Computed values

## rhombohedral SrSnI6O18 (R-3)
r2SCAN results
energy above hull: 0.0 meV/atom
cohesive energy: 3.19 eV/atom
density: 5.52 g/cm³
formation energy with spin-orbit coupling: -0.725 eV/atom

## K3Nb8O21 (P63/mcm)
r2SCAN results
absorption of a small sphere in water (400 to 700 nm): 0.65 μm²/μm³
absorption of a small sphere in water (700 to 1350 nm): 2.1 μm²/μm³

## monoclinic C16H12N2 (P2_1/c)
r²SCAN+rVV10 results
energy above hull: 208 meV/atom
cohesive energy: 5.32 eV/atom
density: 1.34 g/cm³

## NaHoSiO4 (Pnma)
r2SCAN results
mean electron mass: 0.51 electron masses

## Ti4V3Co5 (Amm2)
r2SCAN results
nearest neighbours (V–Co): 2.28 Å
nearest neighbours (Ti–Ti): 2.67 Å
nearest neighbours (Ti–Co): 2.68 Å

## orthorhombic ZnZrSi (Pnma)
r2SCAN results
states at the Fermi level per eV per atom of its element (Zr 4d): 0.34
states at the Fermi level per eV per atom of its element (Zn 3d): 0.007
states at the Fermi level per eV per atom of its element (Si 3p): 0.046

## BeAlSiO4(OH) (P21/c)
r2SCAN results
elastic constant (C11): 296 GPa
elastic constant (C12): 86.4 GPa
elastic constant (C13): 104 GPa
elastic constant (C22): 263 GPa
elastic constant (C23): 81.8 GPa
elastic constant (C33): 326 GPa

## orthorhombic Ni6Mg3Si5 (Pmmn)
r2SCAN results
colour CIELAB (L*): 76
colour CIELAB (a*): 1
colour CIELAB (b*): 2
colour CIELAB (C*): 2

## orthorhombic C5H4BrNO3 (Pna2_1)
r²SCAN+rVV10 shifted to the HSE06 gap results
refractive index at 589 nm (along a): 1.78
refractive index at 589 nm (along b): 2.18
refractive index at 589 nm (along c): 1.99

## C16H20N2O6 (P-1)
r²SCAN+rVV10 results
field gradient Vzz (N): 4.17 ×10²¹ V/m²
field gradient's asymmetry (N): 0.19
quadrupole coupling size (N): 2.06 MHz
highest NQR line (N): 1.64 MHz

## monoclinic PuYNBr3 (C2/m)
HSE06 results
calculated band gap: 2.07 eV

## cubic Mn7CaO12
HSE06 results
sizes of the largest moments within atomic spheres (Mn): 3.43 μB

## triclinic C30H20Co2N6O8 (P-1)
r²SCAN+rVV10 shifted to the HSE06 gap results
refractive index at 589 nm (at 40° from c): 1.59
refractive index at 589 nm (at 16° from a): 1.92
refractive index at 589 nm (at 51° from c): 2.09

## tetragonal Pt3PdLa2P4 (P-4m2)
r2SCAN results
reflectance (450 nm): 43 %
reflectance (550 nm): 41 %
reflectance (633 nm): 45 %
reflectance (650 nm): 45 %

## monoclinic CoLaB5O10 (P2_1/c)
r²SCAN+U results
bulk modulus: 160 GPa

## BiMn2InO6 (R3)
r²SCAN+U results
calculated band gap: 0.48 eV

## orthorhombic Sn2Pt2TaY (Pmn2_1)
r2SCAN results
elastic constant (C44): 66.0 GPa
elastic constant (C55): 70.7 GPa
elastic constant (C66): 55.2 GPa

## orthorhombic BeZnTe2 (Pmn2_1)
r²SCAN+rVV10 shifted to the HSE06 gap results
calculated onset above band gap: 0.60 eV
onset of direct absorption at 10 per μm: 3.79 eV
direct absorption at 589 nm: 0.00 per μm
efficiency of an ideal solar cell 0.5 μm thick by direct absorption: 2.6 %

## monoclinic Fe2KRbSe4 (C2)
r²SCAN+rVV10 results
electrons per atom (filled shells, Se 4p): 4.9
band centre from the valence band top (filled shells, Se 4p): -2.37 eV

## orthorhombic Y2CaS4 (Cmcm)
r2SCAN results
bulk over shear modulus: 2.02
longitudinal sound speed: 5.75 km/s
transverse sound speed: 3.14 km/s
mean sound speed: 3.50 km/s
Debye temperature: 362 K
minimum lattice thermal conductivity: 0.81 W/(m K)

## orthorhombic InZn3Ca2 (Fmmm)
r2SCAN results
unscreened plasma energy of free electrons: 4.93 eV
least unscreened plasma energy over polarisations: 4.40 eV
lowest plasmon: 11.77 eV
plasmonic quality −ε1/ε2 at 633 nm: 1.4
sunlight absorbed by an opaque piece: 30 %
daylight through a 10 nm film: 43 %

## rhombohedral TiScBa2S6 (R-3m)
r2SCAN results
resistivity times mean free path along worst axis: 65.4 ×10⁻¹⁶ Ω m²

## orthorhombic AuYBaTeSe2 (Cmcm)
r²SCAN+rVV10 results
mean Bader charge (Ba): 1.44 e
mean Bader charge (Y): 1.94 e
mean Bader charge (Au): -0.36 e
mean Bader charge (Te): -0.82 e
mean Bader charge (Se): -1.10 e

## monoclinic PtPd2Y8 (C2/m)
r2SCAN results
energy of formation: -0.56 eV per atom